HfSnSi2CGe3 (Cm); GGA-PBEsol; theoretical band gap: 0.0 eV